{"compound": "a-InGaZnO4 (cooling rate 270 K/ps)", "system": "Ga atom (bonded to 4 O at 1.84 to 1.92 Å), defect-free, quenched sample 8", "method": "r²SCAN with semicore states", "remark": "such values missed their lab check; a learned potential made the glass; the sign means little, as η is near 1", "⁷¹Ga C_Q [MHz]": 11.6}